Calculated properties

triclinic Sr₃LaTa₃O₁₁(O₂) (P1, triclinic) was studied in DFT-r2SCAN, where its heat of formation equals -3.14 eV/atom.
Within DFT-r2SCAN, Co2B (P6222) is found to have a heat of formation of -0.18 eV/atom.
Within DFT-HSE06, RbCu9HgMnSb4S13 (C2) is found to have a heat of formation of -0.40 eV/atom.
Within DFT-r2SCAN, NaIrCdH6 (F-43m) is found to have a heat of formation of -0.27 eV/atom.
orthorhombic Mg₃V₂O₈ (Cmce, orthorhombic) was studied in DFT-PBEsol, where its heat of formation equals -2.65 eV/atom.
monoclinic MgZnGaS₃Cl (Pm, monoclinic) was studied in DFT-HSE06, where its heat of formation equals -1.19 eV/atom.
rhombohedral RbSc₂Hf₅N₈ (R3̄m, rhombohedral) was studied in DFT (LDA), where its heat of formation equals -2.02 eV/atom.
Sr5Pt4Sb4Cl2 (R-3m) was studied in r2SCAN+rVV10, where its heat of formation equals -1.40 eV/atom.